RPBE + transition-state theory with a kT/h prefactor predicts that a regular C-C bond near the interface of SiO2 on the polar faces of 4H-SiC (model 4) (1.1 Å into the 4H-SiC from interface 1, the Si face, (0001), of 4H-SiC against SiO2, total charge 0, reaction: C-C + NH3 → C-NH2 + H-C) (remark: one path at one site in one model; not checked against measurements) has a log10 of the zero-point-corrected forward rate per second (at 125 °C) of -26.9, a log10 of the zero-point-corrected forward rate per second (at 400 °C) of -10.4, a log10 of the zero-point-corrected reverse rate per second (at 125 °C) of -8.8 and a log10 of the zero-point-corrected reverse rate per second (at 400 °C) of 0.3.

optB88-vdW//r2SCAN+rVV10 gives the reaction C6H5S* + H* → PhSH at a full inhibitor layer of benzenethiol (bound by PhSH + OH* → C6H5S* + H2O; 2.7 per nm²) on amorphous Al₂O₃ surface with an OH density of 7.2 nm⁻² (1.11 nm² cell) (remark: r2SCAN+rVV10 missed its lab check on layers' densities and losses; one patch of a glass that a learned potential made; the reference surface relaxed to a lower form; the slab has a lower form) an activation barrier of 0.25 eV and a reaction energy (to the adsorbed products) of -0.24 eV.

r2SCAN+rVV10 predicts that a free-standing (001) film of 6 cation layers cut from tetragonal (P42/nmc) HfO2 (indexed on a 3.6 × 3.6 × 5.2 Å cell, at -3% biaxial strain, bare) (remark: not checked against measurements) has an effective coordination number in cation layer 1 (counted from the surface, mean of both faces) of 4.7, an effective coordination number in cation layer 2 (counted from the surface, mean of both faces) of 5.9 and an effective coordination number in cation layer 3 (counted from the surface, mean of both faces) of 6.3.

DFT-HSE06 gives Si-site Cu in 4H-silicon carbide (4H polytype, charge -1, spin 1, on the hexagonal site of Si, about C3v symmetry, nucleus: Si with 4 C at 1.85 to 1.90 Å, 3.06 Å from the atom with the most spin, mean of 6 alike) (remark: not fully relaxed) a net spin on the atom (in its Voronoi cell) of 0.013 electrons, a net s spin on the atom (in its PAW sphere) of -0.001 electrons, a net p spin on the atom (in its PAW sphere) of -0.002 electrons and a net d spin on the atom (in its PAW sphere) of 0.008 electrons.

r2SCAN with HSE06 band edges gives Y-site Ti in cubic yttria (on the 8a site with 6 O neighbours at a mean 2.28 Å) (remark: a further charge may be stable; this method missed its lab check) a highest stable charge of 1 e.

transition-state theory on r2SCAN+rVV10 gives the reaction MoCl5 → MoCl4* + Cl* at a full inhibitor layer of benzenethiol (bound by PhSH → C6H5* + S* + ½ H2; 2.0 per nm²), less one molecule per cell, on bare (110) face of tungsten (1.48 nm² cell, gas at 10 Pa) (remark: not checked against measurements; from a constrained structure, not a true saddle; with estimated vibrations) a log10 of the net rate per site in s⁻¹, ignoring competing reactions (250 °C) of 4.1, a log10 of the net rate per site in s⁻¹, ignoring competing reactions (400 °C) of 4.1 and a log10 of the net rate per site in s⁻¹, ignoring competing reactions (550 °C) of 4.0.

DFT-r2SCAN predicts that a Ga atom (bonded to 4 O; to 5 O without the defect; 2.78 Å from the defect) at interstitial H (charge -1; as a hydroxyl; nearest metals Ga at 2.4 Å, Zn at 2.7 Å, Ga at 2.8 Å, Zn at 2.8 Å and Zn at 3.0 Å) in amorphous multicomponent oxide with In, Ga and Zn cations in a mole ratio of 3:1:1 (remark: not checked against measurements; a learned potential made the glass; it may ionize in a larger cell; metals trap two of the electrons, and in HSE06 such forms are almost never as stable as charge +1; includes a lasting rearrangement of the glass; without the cell's charged background, about 0.2 eV higher per unit of positive charge; with the core hole its sign may differ) has an initial-state Ga 1s binding-energy shift (relative to its element's mean in the defect-free film) of 0.03 eV and an initial-state Ga 1s binding-energy shift (relative to the same atom without the defect) of 0.01 eV.

harmonic transition-state theory on RPBE//rev-vdW-DF2 predicts that the reaction Ni(acac)2* + H* → Ni(acac)* + Hacac* on Si-terminated NiSi2(111) (Hacac: acetylacetone (enol), acac: acetylacetonate) (remark: the path may rise further; only an estimate, as no saddle converged) has a log10 of the forward rate constant in s⁻¹ (200 °C, per site at unit coverages) of -4.3, a log10 of the forward rate constant in s⁻¹ (300 °C, per site at unit coverages) of -1.7, a log10 of the forward rate constant in s⁻¹ (400 °C, per site at unit coverages) of 0.1 and a log10 of the backward rate constant in s⁻¹ (300 °C, per site at unit coverages) of -9.4.